With DFT (PBE), we obtain for a Li-on-Ni substitution in Ni-Cu-Al compound NiCu₂Al₃ (space group P2/m, no. 10) (1 in every 4 substituted) a density of states within about 0.4 eV of the Fermi level of 0.225 states/eV per atom.
Calculations on a neutral Pt vacancy in L10 PtFe (space group P4/mmm) (32-atom cell) with DFT (PBEsol) (remark: not the ground state) yield a density of states within about 0.4 eV of the Fermi level of 1.093 states/eV per atom, a net spin moment of the cell of 0.000 μB and a largest spin moment on one atom of 2.853 μB.
Calculations on a N-on-O substitution in Br2 Cu3 O4 Sr2 (space group I4/mmm, no. 139) (doped with 25% nitrogen) with optB86b-vdW (remark: doubtful) yield a density of states within about 0.4 eV of the Fermi level of 0.396 states/eV per atom, a net spin moment of the cell of 0.000 μB and a largest spin moment on one atom of 0.000 μB.
Calculations on the (11-20) surface of InAlSb2 (space group P3m1) (11.2 Å film) with DFT (PBEsol) yield a theoretical band gap of 0.8 eV.
Calculations on a Sb-on-Se substitution in Ge1 S1 Se1 (space group P3m1, no. 156) (1 in every 9 substituted) with PBE+D3(BJ) yield a lattice constant a of 3.522 Å, a lattice constant c of 6.140 Å, a mean distance from the doped site to its 3 nearest neighbours of 2.623 Å and a change in volume per atom of 5.905 %.
Calculations on a (100) slab of lead tin selenide (Pb₄SnSe₅) (space group I4/mmm, no. 139) (d_slab = 4.3 Å) with DFT (PBE) yield an ionization potential of 4.5 eV.
Calculations on an Al-on-Zn substitution in cubic ZnTe (1 in every 16 substituted) with DFT (PBE) yield a lattice constant a of 6.208 Å, a mean distance from the doped site to its 4 nearest neighbours of 2.705 Å and a change in volume per atom of 1.434 %.
With DFT (r2SCAN), we obtain for a Sn-on-Al substitution (next to 6 Ni) in Pt-Ni-Cu-Al compound PtNi₂CuAl₆ (space group P3m1, no. 156) (1 in every 18 substituted) a lattice constant a of 4.135 Å, a lattice constant c of 9.932 Å, a mean distance from the doped site to its 6 nearest neighbours of 2.544 Å and a change in volume per atom of 1.692 %.